Simulation summary

harmonic transition-state theory on rev-vdW-DF2 predicts that the bond scission of adsorbed CH3N(CH2)NH2 that gives CH3N(CH)NH2* and H* on rhodium (111) (remark: this method missed its lab check on barriers) has a 200 °C forward rate constant, log10(k/s⁻¹) of 7.9, a 300 °C forward rate constant, log10(k/s⁻¹) of 8.8, a 400 °C forward rate constant, log10(k/s⁻¹) of 9.5 and a 300 °C reverse rate constant per site at unit coverages, log10(k/s⁻¹) of 7.0.
harmonic transition-state theory on RPBE//rev-vdW-DF2 gives the reaction RuO(Cp)* → Ru(Cp)* + O* on Ru(10-15) a 200 °C forward rate constant, log10(k/s⁻¹) of 10.8, a 300 °C forward rate constant, log10(k/s⁻¹) of 11.1, a 400 °C forward rate constant, log10(k/s⁻¹) of 11.4 and a 300 °C reverse rate constant per site at unit coverages, log10(k/s⁻¹) of 4.1.
harmonic transition-state theory on RPBE//rev-vdW-DF2 gives the reaction OH* → H* + O* on Si-terminated tetragonal MoSi2(112) precovered with 14.5 O per nm² (slab cell with a surface area of 1.24 nm²) (remark: the surface itself rearranges; the layer rearranges into a lower form than its reference; the layer has a lower arrangement that the search missed; counts from the reactant's rearranged layer; the top may be too high, as its layer is in a higher form than the reactant's; may include a further rebuilding of the surface) a 200 °C forward rate constant, log10(k/s⁻¹) of -1.1, a 300 °C forward rate constant, log10(k/s⁻¹) of 1.3 and a 400 °C forward rate constant, log10(k/s⁻¹) of 2.9.
harmonic transition-state theory on rev-vdW-DF2 predicts that the reaction PF3* → PF2* + F* on Ni/Si-terminated NiSi(111) (remark: this method missed its lab check on barriers) has a 200 °C forward rate constant, log10(k/s⁻¹) of 5.7, a 300 °C forward rate constant, log10(k/s⁻¹) of 6.9, a 400 °C forward rate constant, log10(k/s⁻¹) of 7.8, a 300 °C reverse rate constant per site at unit coverages, log10(k/s⁻¹) of -2.9 and a log10 of the reactive sticking coefficient at 300 °C of -2.9.
harmonic transition-state theory on optB88-vdW//rev-vdW-DF2 predicts that the reaction CCCCHO* + O* → CCCCO* + OH* on Mo(110) (remark: the same calculation in rev-vdW-DF2 missed its lab check on barriers) has a log10 of the forward rate coefficient in s⁻¹ per surface site at 200 °C, for unit coverages of the reactants of -8.0, a log10 of the forward rate coefficient in s⁻¹ per surface site at 300 °C, for unit coverages of the reactants of -4.3, a log10 of the forward rate coefficient in s⁻¹ per surface site at 400 °C, for unit coverages of the reactants of -1.7 and a 300 °C reverse rate constant per site at unit coverages, log10(k/s⁻¹) of 7.9.
harmonic transition-state theory on optB88-vdW//rev-vdW-DF2 gives acac(ads) + N2H4(ads) → Hacac(ads) + NH2NH(ads) on Cu(111) (Hacac: acetylacetone (enol), acac: acetylacetonate) (remark: the same calculation in rev-vdW-DF2 missed its lab check on barriers; a lower minimum lies just before the saddle) a log10 of the forward rate coefficient in s⁻¹ per surface site at 200 °C, for unit coverages of the reactants of 8.6, a log10 of the forward rate coefficient in s⁻¹ per surface site at 300 °C, for unit coverages of the reactants of 9.1 and a log10 of the forward rate coefficient in s⁻¹ per surface site at 400 °C, for unit coverages of the reactants of 9.5.
harmonic transition-state theory on rev-vdW-DF2 gives the reaction TaI5* + H* → TaI4* + HI* on Si-terminated TaSi2(10-12) (remark: this method missed its lab check on barriers; the barrier may be far too high, as the path may not begin at the reactant's lowest pose; only an estimate, as no saddle converged) a log10 of the forward rate coefficient in s⁻¹ per surface site at 200 °C, for unit coverages of the reactants of -11.0, a log10 of the forward rate coefficient in s⁻¹ per surface site at 300 °C, for unit coverages of the reactants of -6.7, a log10 of the forward rate coefficient in s⁻¹ per surface site at 400 °C, for unit coverages of the reactants of -3.6 and a 300 °C reverse rate constant per site at unit coverages, log10(k/s⁻¹) of -5.1.
harmonic transition-state theory on r2SCAN+rVV10//rev-vdW-DF2 gives AlClI3(ads) → AlI3(ads) + Cl(ads) on NiAl(110) with mixed Al/Ni termination (remark: the same calculation in rev-vdW-DF2 missed its lab check on barriers; an adsorbate has partly split; no saddle was found on the path) a 200 °C forward rate constant, log10(k/s⁻¹) of 6.0, a 300 °C forward rate constant, log10(k/s⁻¹) of 7.4 and a 400 °C forward rate constant, log10(k/s⁻¹) of 8.3.
harmonic transition-state theory on optB88-vdW//rev-vdW-DF2 predicts that the reaction Ir(cod)(Cp)* + O* → Ir(cyclo[CCH2CH2CHCHCH2CH2CH])(Cp)* + OH* on Ir(111) (cod: 1,5-cyclooctadiene) (remark: the same calculation in rev-vdW-DF2 missed its lab check on barriers; a lower path, on which other bonds change too, may exist) has a log10 of the forward rate coefficient in s⁻¹ per surface site at 200 °C, for unit coverages of the reactants of 6.1, a log10 of the forward rate coefficient in s⁻¹ per surface site at 300 °C, for unit coverages of the reactants of 7.3, a log10 of the forward rate coefficient in s⁻¹ per surface site at 400 °C, for unit coverages of the reactants of 8.2 and a 300 °C reverse rate constant per site at unit coverages, log10(k/s⁻¹) of -10.7.
harmonic transition-state theory on RPBE//rev-vdW-DF2 gives cleavage of iodine from surface-bound SiICH3, with SiCH3 and I both staying adsorbed, on tetragonal WSi2(112) terminated by silicon (remark: the saddle is mainly another motion than the bond's breaking) a 200 °C forward rate constant, log10(k/s⁻¹) of 10.9, a 300 °C forward rate constant, log10(k/s⁻¹) of 11.1, a 400 °C forward rate constant, log10(k/s⁻¹) of 11.3 and a 300 °C reverse rate constant per site at unit coverages, log10(k/s⁻¹) of 7.2.
harmonic transition-state theory on optB88-vdW//rev-vdW-DF2 predicts that the reaction Ti(CH3CH(CH3)O)(NH)* → Ti(CH3CH(CH3)OH)N* on N/Ti-terminated TiN(100) (remark: the same calculation in rev-vdW-DF2 missed its lab check on barriers) has a 200 °C forward rate constant, log10(k/s⁻¹) of -11.5, a 300 °C forward rate constant, log10(k/s⁻¹) of -7.3, a 400 °C forward rate constant, log10(k/s⁻¹) of -4.3 and a lg(k_rev/s⁻¹) at 300 °C of 10.9.